First-principles data

Crystal & System & Method & Remark & Result \\
\hline
clean Si-Co-Si trilayer-terminated CoSi2(111) & S atom (bonded to H and C, and to Co of the surface) of intact adsorbed EtSH, surface concentration Γ = 0.91 nm⁻² & RPBE ΔSCF on r2SCAN+rVV10 geometries & its lab check passed, but had no case like this & core-level S 2p3/2 binding energy (from the Fermi level, calibrated to one measured line) 163.57 eV \\
α-cristobalite SiO2(101) surface with 4.9 single silanol groups per nm² & S atom (in a molecule with no bond to the surface; bonded to H and C; accepting an H bond from O) of intact adsorbed HexSH, surface concentration Γ = 0.61 nm⁻² & HSE06 ΔSCF on r2SCAN+rVV10 geometries & its lab check passed, but had no case like this & core-level S 2p3/2 binding energy (from the vacuum level of the adsorbate-free surface, calibrated to one measured line) 168.81 eV \\
H_fcc/Ru(0001) at θ_H = 1 & S atom (in CHOS; bonded to C, and to 3 Ru of the surface) of reacted COS (turned into CHOS (with H from the slab, on Ru)), surface concentration Γ = 0.99 nm⁻² & PBEsol ΔSCF on r2SCAN+rVV10 geometries & its lab check passed, but had no case like this; other products may be lower & core-level S 2p3/2 binding energy (from the Fermi level, calibrated to one measured line) 162.36 eV \\
a-Al2O3 with OH coverage of 7.2 nm⁻² & S atom (bonded to O of the surface; accepting 2 H bonds from O) of adsorbed atomic S, surface concentration Γ = 0.90 nm⁻² & PBEsol ΔSCF on r2SCAN+rVV10 geometries & its lab check passed, but had no case like this; one small patch, and a learned potential made the glass; the surface is metastable, as it has a lower form; at best metastable, as a reacted form is lower; less sure, as electrons probably drifted into a level that the hole pulls down & core-level S 2p3/2 binding energy (from the vacuum level of the adsorbate-free surface, calibrated to one measured line) 167.51 eV \\